First-principles data

r²SCAN gives an O atom (bonded to 4 In; 2.59 Å from the defect) at an O vacancy (charge +2; the missing O was bonded to 3 In; nearest metals In at 2.4 Å, In at 2.6 Å, In at 2.9 Å, Zn at 3.1 Å and In at 4.0 Å) in amorphous InGaZnO4 of low density (4.75 g/cm³) (remark: not checked against measurements; a learned potential made the glass; without the cell's charged background, about 0.2 eV higher per unit of positive charge; with the core hole its sign may differ) an initial-state oxygen 1s core-electron binding energy minus its mean value in the film without defects of 0.39 eV and an O 1s binding energy shift in the initial-state approximation, relative to the same atom without the defect of 0.28 eV.